First-principles data

[r2SCAN+rVV10 with HSE06 band edges] P-3m1 lanthanum oxide (0001)/Pa-3 magnesium ditelluride (110) heterointerface: ΔE_v (La2O3 relative to MgTe2) = -2.08 eV, ΔE_c (La2O3 relative to MgTe2) = 1.45 eV
[r2SCAN+rVV10 with HSE06 band edges] Cmcm tantalum(V) nitride (110)/Pmc21 AlGaN2(100) [wurtzite (11-20)] heterointerface: ΔE_v (Ta3N5 relative to AlGaN2) = 0.21 eV, ΔE_c (Ta3N5 relative to AlGaN2) = -1.94 eV
[r2SCAN+rVV10 with HSE06 band edges] F-43m aluminum antimonide (110)/P42/mnm titanium dioxide (110) heterointerface: ΔE_v (AlSb relative to TiO2) = 2.53 eV, ΔE_c (AlSb relative to TiO2) = 0.71 eV
[r2SCAN+rVV10 with HSE06 band edges] P-3m1 titanium disulfide (0001)/C2/c beryllium diphosphide (11-1) heterointerface: ΔE_v (TiS2 relative to BeP2) = 0.70 eV, ΔE_c (TiS2 relative to BeP2) = -0.23 eV
[r2SCAN+rVV10 with HSE06 band edges] R-3 Y6WO12(01-12) on I41/amd ScVO4(110): ΔE_v (Y6WO12 relative to ScVO4) = 1.24 eV, ΔE_c (Y6WO12 relative to ScVO4) = 1.52 eV
[r2SCAN+rVV10 with HSE06 band edges] Fd-3m C(110) on F-43m ScPtSb(110): ΔE_v (C relative to ScPtSb) = -1.07 eV, ΔE_c (C relative to ScPtSb) = 3.46 eV
[r2SCAN+rVV10 with HSE06 band edges] F-43m gallium phosphide (110)/I-42d silver gallium sulfide (110) heterointerface (remark: this method missed its lab check): ΔE_v (GaP relative to AgGaS2) = 0.61 eV, ΔE_c (GaP relative to AgGaS2) = 0.55 eV
[r2SCAN+rVV10 with HSE06 band edges] P-4m2 AlInP2(112) [zincblende (110)]/P21/c lanthanum disilicate (011) heterointerface: ΔE_v (AlInP2 relative to La2Si2O7) = 2.21 eV, ΔE_c (AlInP2 relative to La2Si2O7) = -2.55 eV
[r2SCAN+rVV10 with HSE06 band edges] Pbcm thallium fluoride (100)/F-43m gallium nitride (110) heterointerface: ΔE_v (TlF relative to GaN) = -0.48 eV, ΔE_c (TlF relative to GaN) = 0.01 eV
[r2SCAN+rVV10 with dielectric-dependent hybrid r2SCAN band edges] P-4m2 InGaAs2(112) [zincblende (110)]/P-4m2 AlGaAs2(112) [zincblende (110)] heterointerface, fit 2 (remark: not checked against measurements): ΔE_v (InGaAs2 relative to AlGaAs2) = 0.44 eV, ΔE_c (InGaAs2 relative to AlGaAs2) = -0.83 eV
[r2SCAN+rVV10 with HSE06 band edges] Fm-3m rubidium fluoride (100)/Amm2 barium titanate (100) heterointerface: ΔE_v (RbF relative to BaTiO3) = -2.55 eV, ΔE_c (RbF relative to BaTiO3) = 1.68 eV
[r2SCAN+rVV10] P-4m2 AlGaAs2(112) [zincblende (110)] on I-42d ZnSnAs2(110), fit 3 (remark: not checked against measurements): ΔE_v (AlGaAs2 relative to ZnSnAs2) = -0.43 eV, ΔE_c (AlGaAs2 relative to ZnSnAs2) = 0.67 eV